Calculated properties

When the 12 non-hydroxyl O atoms (those within 4 Å of the defect) at interstitial H (charge +1; as a hydroxyl; nearest metals Ga at 2.5 Å, Zn at 2.5 Å, Zn at 2.7 Å, Ga at 2.8 Å and Ga at 3.0 Å) in amorphous InGaZnO4 is calculated with r²SCAN (remark: not checked against measurements; a learned potential made the glass; includes a lasting rearrangement of the glass; without the cell's charged background, about 0.2 eV higher per unit of positive charge), the mean initial-state O 1s binding-energy shift (relative to the same atoms without the defect) is 0.08 eV.

When the 96 O atoms in a-InGaZnO (In:Ga:Zn = 4:2:3) (no defects, quench #4) is calculated with r²SCAN (remark: not checked against measurements; a learned potential made the glass), the mean initial-state O 1s binding-energy shift (of the 5 bonded to 1 In and 3 Zn, relative to the mean of all) is 0.02 eV.

When the 11 O atoms (those within 4 Å of the defect) at an O vacancy (charge +2; the missing O was bonded to 2 In, 1 Ga and 1 Zn; nearest metals Ga at 2.1 Å, Zn at 2.4 Å, In at 2.4 Å, In at 2.6 Å and Ga at 3.2 Å) in a-InGaZnO (In:Ga:Zn = 2:1:2) is calculated with r²SCAN (remark: not checked against measurements; a learned potential made the glass; without the cell's charged background, about 0.2 eV higher per unit of positive charge), the mean initial-state O 1s binding-energy shift (relative to the same atoms without the defect) is 0.26 eV.

We ran r²SCAN on the 12 O atoms (those within 4 Å of the defect) at an O vacancy (charge 0; the missing O was bonded to 3 Ga; nearest metals Ga at 1.4 Å, Ga at 1.7 Å, Ga at 2.1 Å, Ga at 3.5 Å and Ga at 3.5 Å) in a-InGaZnO (In:Ga:Zn = 1:3:2) (remark: not checked against measurements; a learned potential made the glass) and found that its mean initial-state O 1s binding-energy shift (relative to the same atoms without the defect) is 0.04 eV.

We ran r²SCAN on the 10 non-hydroxyl O atoms (those within 4 Å of the defect) at interstitial H (charge +1; as a hydroxyl; nearest metals Zn at 2.3 Å, Zn at 2.4 Å, Zn at 2.4 Å, Zn at 2.6 Å and Zn at 2.7 Å) in a-InGaZnO (In:Ga:Zn = 1:1:4) (remark: not checked against measurements; a learned potential made the glass; includes a lasting rearrangement of the glass; without the cell's charged background, about 0.2 eV higher per unit of positive charge) and found that its mean initial-state O 1s binding-energy shift (relative to the same atoms without the defect) is -0.04 eV.

We ran r²SCAN on the 12 non-hydroxyl O atoms (those within 4 Å of the defect) at interstitial H (charge +1; as a hydroxyl; nearest metals Zn at 2.2 Å, In at 2.6 Å, In at 2.7 Å, In at 2.8 Å and In at 2.9 Å) in a-InGaZnO (In:Ga:Zn = 10:1:1) (remark: not checked against measurements; a learned potential made the glass; without the cell's charged background, about 0.2 eV higher per unit of positive charge) and found that its mean initial-state O 1s binding-energy shift (relative to the same atoms without the defect) is 0.15 eV.

When the 12 O atoms (those within 4 Å of the defect) at an O vacancy (charge +2; the missing O was bonded to 1 In and 2 Ga; nearest metals Ga at 2.1 Å, Ga at 2.3 Å, Ga at 2.5 Å, In at 2.9 Å and Ga at 2.9 Å) in a-InGaZnO (In:Ga:Zn = 1:4:1) is calculated with r²SCAN (remark: not checked against measurements; a learned potential made the glass; without the cell's charged background, about 0.2 eV higher per unit of positive charge), the mean initial-state O 1s binding-energy shift (relative to the same atoms without the defect) is 0.27 eV.

We ran r²SCAN on the 13 O atoms (those within 4 Å of the defect) at interstitial H (charge -1; as H on metal; nearest metals Ga at 1.5 Å, Ga at 1.8 Å, Ga at 3.0 Å, Ga at 3.1 Å and Ga at 3.2 Å) in amorphous gallium zinc oxide with an atomic Ga:Zn ratio of 5:1 (remark: not checked against measurements; a learned potential made the glass; usually not the lowest form at this charge; without the cell's charged background, about 0.2 eV higher per unit of positive charge) and found that its mean initial-state O 1s binding-energy shift (relative to the same atoms without the defect) is -0.23 eV.